Relaxed structures from a DFT study of Cu on Zn's site at the perfect screw dislocation in ZnSe (F-43m)

They can include metastable forms and reference structures, such as a clean host or a free molecule. Learned potentials proposed many of the starting structures, and made any amorphous part.

The defect in the dipole's cell (CuSe288Zn287, charge +2, net moment 1 μB), relaxed in r2SCAN:
576
Lattice="21.2817 -19.6264 2.0022 20.5827 19.6264 -2.0039 0 0 16.0278" pbc="T T T"
Zn 30.064 10.243 -0.967
Se 13.8 9.323 -0.799
Se 27.73 9.472 -0.757
Zn 13.812 6.864 -0.691
Se 25.417 6.199 -0.565
Se 20.76 9.398 -0.558
Zn 16.114 10.145 -0.638
Zn 23.066 10.244 -0.593
Se 16.112 12.603 -0.625
Zn 25.377 13.528 -0.621
Se 18.461 6.096 -0.525
Zn 20.76 6.946 -0.499
Se 23.064 12.696 -0.532
Zn 18.42 13.444 -0.516
Zn 18.479 3.643 -0.35
Se 18.399 15.9 -0.367
Zn 20.701 16.752 -0.342
Zn 29.833 0.794 -0.083
Se 20.605 19.2 -0.083
Se 20.945 -0.427 0.045
Se 27.79 -0.375 0.047
Zn 16.342 0.346 0.049
Zn 23.206 0.448 0.021
Zn 33.936 0.403 0.068
Se 14.083 -0.512 0.152
Zn 21.034 -2.873 0.322
Se 5.662 2.918 0.311
Se 25.73 -3.638 0.415
Zn 35.992 3.644 0.43
Zn 14.107 -2.929 0.536
Zn 28.051 -2.857 0.517
Se 31.677 -0.643 0.523
Se 33.669 2.791 0.615
Zn 7.934 3.79 0.587
Se 7.966 6.219 0.717
Se 30.418 -6.952 0.809
Zn 11.808 -6.164 0.907
Se 11.802 -3.73 0.936
Zn 31.261 6.952 0.878
Se 10.301 9.377 0.962
Se 31.237 9.395 0.998
Zn 32.78 -6.308 1.12
Se 32.854 -3.866 1.141
Zn 10.314 6.918 1.062
Se 9.472 -6.935 1.161
Se 28.915 6.219 1.197
Zn 12.64 10.109 1.193
Se 12.678 2.722 1.313
Zn 28.862 3.81 1.266
Se 14.972 6.044 1.347
Zn 26.553 10.282 1.269
Zn 7.103 -2.854 1.435
Zn 24.233 7.003 1.441
Se 17.277 9.346 1.382
Se 24.242 9.448 1.403
Zn 19.585 10.191 1.444
Se 26.556 12.73 1.358
Zn 14.961 13.378 1.385
Zn 35.122 -2.986 1.543
Zn 14.98 3.576 1.522
Se 21.938 6.148 1.514
Zn 17.279 6.887 1.46
Se 19.581 12.647 1.487
Zn 21.889 13.491 1.487
Se 4.772 -3.642 1.55
Se 26.607 2.923 1.598
Se 21.862 15.945 1.645
Se 19.669 2.838 1.685
Zn 21.951 3.702 1.682
Se 6.886 -0.379 1.826
Se 35.152 -0.527 1.928
Zn 2.305 0.438 1.918
Zn 19.78 0.398 2.023
Zn 37.412 0.389 1.982
Zn 26.607 0.503 2.013
Se 17.512 -0.469 2.076
Se 24.377 -0.398 2.056
Zn 12.785 0.283 2.059
Se 20.029 -16.788 2.27
Zn 22.326 -15.93 2.261
Se 22.226 -3.681 2.343
Zn 8.992 0.63 2.251
Zn 4.494 3.742 2.328
Se 22.294 -13.483 2.441
Zn 17.567 -2.913 2.36
Zn 24.522 -2.847 2.387
Se 37.16 2.807 2.388
Zn 17.659 -12.709 2.504
Zn 24.596 -12.64 2.505
Zn 19.948 -9.425 2.531
Se 19.94 -6.973 2.507
Zn 22.242 -6.136 2.496
Se 15.279 -3.758 2.531
Se 15.342 -13.541 2.619
Se 17.639 -10.263 2.599
Se 24.592 -10.188 2.562
Se 26.902 -6.913 2.617
Zn 15.289 -6.198 2.633
Se 29.238 -3.679 2.597
Se 9.142 3.003 2.615
Zn 26.903 -9.371 2.691
Zn 32.511 3.66 2.709
Zn 12.985 -9.442 2.802
Zn 29.23 -6.163 2.776
Se 32.427 6.095 2.839
Se 12.974 -7.001 2.88
Zn 10.65 -2.852 2.968
Se 31.746 -0.649 2.961
Zn 30.063 10.24 3.039
Zn 31.594 -3.189 3.092
Se 11.481 6.078 3.113
Se 33.931 -7.067 3.161
Zn 8.303 -6.09 3.204
Se 10.78 -0.454 3.223
Se 30.112 2.989 3.235
Zn 11.524 3.617 3.223
Zn 27.717 7.024 3.228
Se 13.801 9.318 3.227
Se 27.731 9.461 3.244
Zn 13.811 6.86 3.325
Se 8.304 -3.63 3.381
Se 25.418 6.187 3.434
Zn 16.115 10.139 3.38
Zn 23.063 10.245 3.415
Se 16.113 12.595 3.405
Zn 25.374 13.529 3.387
Se 36.257 -3.795 3.536
Se 18.458 6.097 3.485
Zn 20.758 6.947 3.509
Se 20.757 9.399 3.452
Se 23.06 12.697 3.478
Zn 18.419 13.44 3.501
Zn 3.586 -2.844 3.59
Zn 29.827 0.676 3.599
Se 16.188 2.781 3.579
Zn 25.41 3.752 3.595
Zn 38.548 -2.92 3.665
Se 23.138 2.88 3.7
Zn 18.477 3.643 3.658
Se 18.397 15.893 3.663
Zn 20.697 16.748 3.677
Se 3.46 -0.393 3.893
Zn 34.031 0.382 3.926
Zn 5.719 0.497 3.88
Se 20.617 19.196 3.949
Se 38.499 -0.474 3.962
Se 20.951 -0.429 4.05
Zn 23.216 0.443 4.034
Zn 40.772 0.403 3.967
Se 27.806 -0.413 4.071
Zn 16.34 0.347 4.057
Se 23.492 -16.748 4.245
Se 14.081 -0.511 4.159
Zn 18.88 -15.96 4.311
Zn 21.037 -2.876 4.326
Se 5.664 2.92 4.32
Se 18.747 -3.724 4.371
Se 25.712 -3.649 4.426
Zn 35.964 3.615 4.442
Se 18.826 -13.517 4.489
Se 25.767 -13.442 4.51
Zn 21.133 -12.674 4.457
Se 21.117 -10.224 4.532
Se 23.418 -6.933 4.513
Zn 18.764 -6.173 4.509
Zn 14.106 -2.929 4.544
Zn 28.036 -2.898 4.549
Zn 16.469 -9.456 4.619
Zn 23.423 -9.388 4.56
Se 16.46 -7.011 4.625
Zn 25.725 -6.114 4.598
Se 33.644 2.73 4.616
Zn 7.935 3.792 4.595
Zn 14.177 -12.717 4.657
Zn 28.071 -12.614 4.704
Se 28.076 -10.167 4.716
Se 7.968 6.221 4.726
Se 14.149 -10.275 4.779
Se 30.406 -6.961 4.826
Zn 30.412 -9.425 4.934
Zn 11.807 -6.165 4.914
Se 11.801 -3.731 4.943
Zn 31.25 6.952 4.891
Se 10.3 9.382 4.974
Se 31.235 9.396 5.005
Zn 32.749 -6.255 5.127
Se 32.767 -3.802 5.143
Zn 10.315 6.922 5.071
Se 9.471 -6.938 5.166
Se 28.908 6.212 5.2
Zn 12.63 10.143 5.201
Se 12.678 2.723 5.321
Zn 28.853 3.796 5.303
Zn 26.555 10.278 5.269
Zn 7.099 -2.853 5.444
Se 14.972 6.046 5.361
Zn 24.236 6.997 5.442
Se 17.278 9.346 5.4
Se 24.244 9.443 5.405
Se 26.558 12.726 5.36
Zn 14.941 13.405 5.395
Zn 35.078 -2.965 5.511
Zn 14.979 3.577 5.533
Se 21.94 6.144 5.517
Zn 17.28 6.887 5.473
Zn 19.585 10.19 5.457
Se 19.578 12.645 5.505
Zn 21.886 13.489 5.499
Se 4.768 -3.642 5.562
Se 26.597 2.912 5.6
Se 19.67 2.834 5.688
Zn 21.953 3.698 5.684
Se 21.853 15.942 5.666
Se 6.882 -0.378 5.838
Se 35.072 -0.535 5.895
Zn 2.312 0.439 5.936
Zn 19.779 0.394 6.026
Zn 37.337 0.357 5.98
Zn 26.636 0.497 6.044
Se 17.512 -0.472 6.08
Se 24.392 -0.398 6.061
Zn 12.784 0.285 6.067
Se 20.042 -16.786 6.285
Zn 22.334 -15.925 6.272
Zn 8.988 0.631 6.263
Zn 4.497 3.744 6.337
Se 22.216 -3.685 6.351
Zn 17.568 -2.916 6.365
Zn 24.51 -2.849 6.394
Se 37.141 2.787 6.395
Se 22.299 -13.479 6.451
Zn 17.65 -12.719 6.514
Zn 24.6 -12.636 6.514
Zn 19.942 -9.429 6.539
Se 19.935 -6.978 6.515
Zn 22.237 -6.139 6.503
Se 15.278 -3.76 6.537
Se 15.334 -13.562 6.626
Se 17.633 -10.271 6.607
Se 24.595 -10.185 6.57
Se 26.906 -6.905 6.625
Zn 15.289 -6.2 6.64
Se 29.242 -3.652 6.608
Se 9.143 3.005 6.625
Zn 26.905 -9.362 6.698
Se 31.716 -0.482 6.672
Zn 32.451 3.65 6.747
Zn 12.983 -9.443 6.811
Zn 29.231 -6.126 6.789
Se 32.422 6.093 6.842
Se 12.973 -7.002 6.887
Zn 10.65 -2.852 6.975
Zn 30.062 10.243 7.046
Zn 31.561 -2.878 7.076
Se 11.482 6.083 7.121
Se 33.908 -7.027 7.164
Zn 8.304 -6.091 7.209
Se 10.779 -0.454 7.23
Zn 11.525 3.62 7.232
Zn 27.716 7.029 7.23
Se 13.793 9.34 7.233
Se 27.73 9.466 7.248
Se 30.072 3.005 7.273
Zn 13.808 6.877 7.332
Se 8.306 -3.631 7.385
Se 25.418 6.188 7.438
Zn 16.109 10.155 7.389
Zn 23.07 10.239 7.42
Se 16.095 12.614 7.414
Zn 25.38 13.524 7.391
Se 36.199 -3.77 7.54
Se 18.464 6.092 7.491
Zn 20.764 6.941 7.515
Se 20.764 9.393 7.457
Se 23.068 12.69 7.482
Zn 18.405 13.447 7.511
Zn 3.579 -2.846 7.603
Zn 29.892 0.639 7.574
Se 16.192 2.777 7.585
Zn 25.405 3.751 7.594
Zn 38.5 -2.922 7.674
Se 23.133 2.878 7.704
Zn 18.481 3.639 7.664
Se 18.357 15.9 7.678
Zn 20.666 16.748 7.688
Se 3.455 -0.396 7.914
Zn 33.719 0.304 7.903
Zn 5.714 0.497 7.894
Se 38.454 -0.475 7.967
Zn 23.21 0.44 8.027
Zn 40.734 0.396 7.977
Se 20.578 19.195 7.965
Se 20.946 -0.432 8.053
Se 27.821 -0.382 8.094
Zn 16.341 0.343 8.063
Se 14.082 -0.512 8.165
Se 23.496 -16.747 8.256
Zn 18.86 -15.973 8.316
Zn 21.032 -2.878 8.333
Se 5.663 2.92 8.33
Se 18.742 -3.727 8.379
Se 25.701 -3.647 8.433
Zn 35.931 3.6 8.441
Se 18.819 -13.527 8.496
Se 25.77 -13.439 8.519
Zn 21.126 -12.679 8.464
Se 21.113 -10.229 8.539
Se 23.415 -6.935 8.52
Zn 18.762 -6.176 8.517
Zn 28.015 -2.861 8.533
Zn 16.465 -9.46 8.626
Zn 23.42 -9.39 8.566
Se 16.458 -7.014 8.633
Zn 25.721 -6.11 8.602
Zn 14.107 -2.93 8.55
Se 33.616 2.725 8.628
Zn 7.935 3.795 8.604
Zn 14.171 -12.725 8.663
Zn 28.073 -12.609 8.711
Se 28.077 -10.162 8.723
Se 7.969 6.225 8.733
Se 14.147 -10.28 8.785
Se 30.4 -6.946 8.832
Zn 30.41 -9.409 8.942
Zn 11.807 -6.165 8.921
Se 11.802 -3.73 8.949
Zn 31.248 6.957 8.894
Se 10.299 9.391 8.979
Se 31.235 9.401 9.011
Zn 32.724 -6.171 9.116
Se 32.703 -3.718 9.133
Zn 10.316 6.929 9.078
Se 9.472 -6.935 9.172
Se 28.9 6.239 9.213
Zn 12.621 10.177 9.203
Se 12.68 2.723 9.327
Zn 28.837 3.824 9.296
Zn 26.558 10.278 9.278
Zn 7.104 -2.855 9.449
Se 14.976 6.044 9.359
Zn 24.24 6.996 9.448
Se 17.282 9.346 9.397
Se 24.248 9.442 9.413
Se 26.561 12.726 9.368
Zn 14.92 13.432 9.402
Zn 35.011 -2.922 9.522
Zn 14.982 3.575 9.536
Se 21.944 6.143 9.526
Zn 17.282 6.887 9.475
Zn 19.59 10.187 9.458
Se 19.584 12.643 9.5
Zn 21.892 13.485 9.499
Se 4.774 -3.646 9.565
Se 26.584 2.932 9.609
Se 19.672 2.833 9.696
Zn 21.955 3.696 9.691
Se 21.86 15.938 9.655
Se 6.888 -0.38 9.842
Se 34.974 -0.488 9.865
Zn 2.282 0.433 9.948
Zn 19.781 0.393 10.032
Zn 37.257 0.357 9.967
Zn 26.605 0.515 10.022
Se 17.513 -0.473 10.088
Se 24.371 -0.396 10.062
Zn 12.787 0.284 10.075
Se 20.031 -16.79 10.289
Zn 22.325 -15.93 10.277
Zn 8.993 0.631 10.266
Zn 4.49 3.741 10.344
Se 22.212 -3.686 10.36
Zn 17.568 -2.916 10.373
Zn 24.504 -2.844 10.398
Se 37.13 2.793 10.393
Se 22.295 -13.483 10.457
Zn 17.642 -12.725 10.519
Zn 24.597 -12.638 10.52
Zn 19.94 -9.432 10.546
Se 19.934 -6.98 10.523
Zn 22.236 -6.14 10.51
Se 15.279 -3.76 10.545
Se 15.327 -13.571 10.631
Se 17.632 -10.275 10.614
Se 24.593 -10.186 10.577
Se 26.9 -6.905 10.631
Zn 15.289 -6.2 10.647
Se 29.218 -3.646 10.605
Se 9.144 3.005 10.63
Zn 26.903 -9.362 10.704
Zn 32.458 3.654 10.71
Zn 12.983 -9.442 10.816
Zn 29.221 -6.117 10.792
Se 32.42 6.1 10.847
Se 12.973 -7.001 10.894
Zn 10.652 -2.852 10.982
Se 31.673 -0.491 10.985
Zn 31.525 -2.893 11.129
Se 11.483 6.081 11.125
Zn 30.064 10.244 11.053
Se 33.883 -6.983 11.159
Zn 8.306 -6.091 11.216
Se 10.781 -0.454 11.238
Zn 11.526 3.619 11.237
Zn 27.718 7.037 11.246
Se 13.8 9.332 11.215
Se 30.065 3.04 11.264
Zn 13.811 6.872 11.328
Se 27.731 9.472 11.262
Se 8.308 -3.631 11.392
Zn 16.113 10.154 11.383
Zn 23.071 10.239 11.426
Se 16.106 12.613 11.395
Zn 25.381 13.524 11.397
Se 18.465 6.093 11.496
Se 25.419 6.197 11.451
Zn 20.765 6.943 11.521
Se 20.765 9.395 11.463
Se 23.068 12.691 11.487
Zn 18.416 13.445 11.504
Se 36.129 -3.736 11.563
Zn 3.584 -2.849 11.601
Zn 29.806 0.701 11.609
Se 16.193 2.779 11.591
Zn 25.401 3.762 11.604
Se 18.382 15.9 11.649
Zn 38.452 -2.91 11.69
Se 23.133 2.882 11.716
Zn 18.482 3.64 11.67
Zn 20.688 16.747 11.677
Se 3.458 -0.398 11.909
Zn 33.732 0.345 11.931
Zn 5.717 0.496 11.894
Se 20.592 19.195 11.939
Se 38.364 -0.464 11.984
Zn 23.209 0.443 12.036
Zn 40.671 0.389 11.989
Se 20.945 -0.43 12.063
Se 27.76 -0.37 12.083
Zn 16.343 0.345 12.069
Se 14.084 -0.512 12.172
Se 23.486 -16.751 12.262
Zn 18.85 -15.974 12.316
Zn 21.033 -2.876 12.342
Se 5.662 2.918 12.334
Se 18.743 -3.726 12.388
Se 25.699 -3.644 12.443
Zn 35.95 3.623 12.437
Se 18.818 -13.527 12.501
Se 25.766 -13.441 12.525
Zn 21.124 -12.68 12.469
Se 21.115 -10.229 12.546
Se 23.417 -6.933 12.528
Zn 18.762 -6.175 12.524
Zn 28.005 -2.838 12.519
Zn 16.466 -9.459 12.631
Zn 23.421 -9.389 12.573
Se 16.459 -7.013 12.64
Zn 25.724 -6.107 12.61
Zn 14.108 -2.929 12.557
Se 33.633 2.76 12.616
Zn 7.934 3.792 12.609
Zn 14.169 -12.722 12.663
Zn 28.07 -12.609 12.718
Se 28.077 -10.161 12.729
Se 7.968 6.221 12.738
Se 14.148 -10.277 12.791
Se 30.4 -6.942 12.836
Zn 11.808 -6.163 12.928
Zn 31.255 6.956 12.897
Zn 30.41 -9.409 12.95
Se 11.803 -3.73 12.957
Se 10.303 9.381 12.982
Se 31.237 9.4 13.02
Zn 32.721 -6.164 13.142
Zn 10.316 6.921 13.083
Se 9.473 -6.934 13.181
Se 32.636 -3.702 13.243
Se 28.907 6.237 13.229
Zn 12.638 10.134 13.195
Se 12.68 2.722 13.333
Zn 28.837 3.822 13.283
Zn 26.556 10.282 13.289
Se 14.974 6.045 13.363
Se 17.28 9.347 13.398
Se 24.245 9.446 13.423
Se 26.559 12.73 13.378
Zn 14.947 13.408 13.394
Zn 7.104 -2.855 13.455
Zn 14.981 3.576 13.541
Se 21.942 6.146 13.535
Zn 17.281 6.888 13.478
Zn 24.237 7.001 13.459
Zn 19.588 10.19 13.462
Se 19.584 12.646 13.503
Zn 21.892 13.488 13.504
Se 4.774 -3.646 13.569
Zn 34.964 -2.937 13.591
Se 26.587 2.946 13.625
Se 19.672 2.836 13.705
Zn 21.954 3.7 13.701
Se 21.862 15.942 13.658
Se 6.887 -0.38 13.846
Zn 2.294 0.436 13.939
Se 34.841 -0.48 13.965
Zn 19.78 0.396 14.041
Zn 37.185 0.358 14.01
Zn 26.597 0.534 14.024
Se 17.513 -0.471 14.096
Se 24.37 -0.391 14.079
Zn 12.787 0.284 14.081
Se 20.017 -16.794 14.293
Zn 22.316 -15.934 14.283
Zn 8.993 0.629 14.271
Zn 4.491 3.741 14.348
Se 22.217 -3.682 14.369
Zn 17.568 -2.914 14.381
Zn 24.509 -2.839 14.409
Se 37.122 2.797 14.402
Se 22.294 -13.485 14.462
Zn 17.649 -12.718 14.524
Zn 24.597 -12.635 14.526
Se 19.937 -6.976 14.529
Zn 22.238 -6.136 14.518
Se 15.333 -13.555 14.635
Se 17.635 -10.269 14.621
Se 24.6 -10.18 14.583
Zn 19.943 -9.428 14.552
Se 26.92 -6.887 14.639
Se 15.279 -3.759 14.552
Se 29.272 -3.594 14.592
Se 9.143 3.003 14.636
Zn 26.912 -9.352 14.712
Zn 15.29 -6.198 14.653
Zn 32.528 3.662 14.699
Zn 12.984 -9.441 14.821
Zn 29.245 -6.087 14.793
Se 12.974 -6.999 14.901
Se 32.431 6.1 14.854
Zn 10.652 -2.852 14.989
Se 33.92 -7.037 15.137
Se 11.482 6.078 15.132
Zn 8.306 -6.09 15.224
Se 10.781 -0.454 15.244
Se 30.127 3.008 15.232
Zn 11.526 3.617 15.243
Cu 31.518 -3.209 15.304
Zn 27.715 7.037 15.252
Se 8.307 -3.63 15.4
Se 36.221 -3.757 15.527
Zn 3.587 -2.847 15.606
Se 16.191 2.78 15.598
Zn 25.403 3.765 15.624
Zn 38.528 -2.91 15.673
Se 23.135 2.886 15.727
Se 38.438 -0.462 15.941
Se 3.458 -0.396 15.909
Zn 5.718 0.496 15.898
Zn 40.73 0.4 15.967
Se 23.487 -16.751 16.265
Zn 18.852 -15.978 16.324
Se 18.745 -3.723 16.395
Se 18.818 -13.529 16.508
Se 25.766 -13.442 16.53
Zn 21.125 -12.68 16.475
Se 23.423 -6.929 16.533
Zn 18.764 -6.172 16.53
Se 21.117 -10.228 16.551
Zn 16.469 -9.454 16.638
Zn 23.424 -9.387 16.579
Se 16.461 -7.009 16.646
Zn 25.73 -6.106 16.617
Zn 14.179 -12.714 16.67
Zn 28.071 -12.613 16.723
Se 28.077 -10.165 16.735
Se 14.151 -10.271 16.798
Zn 30.412 -9.419 16.95
